Simulation summary

When Hf2TiFe6Sn3 in Immm is calculated with SCAN (remark: doubtful: it includes the strain energy of another functional's geometry), the energy relative to the composition-weighted average of TiFe2Sn and HfFe2Sn in their Fm-3m forms is 5.928 meV per atom. When Sn3Fe6Ti2Hf in Immm is calculated with HISS, the energy relative to the composition-weighted average of TiFe2Sn and HfFe2Sn in their Fm-3m forms is 10.91 meV per atom.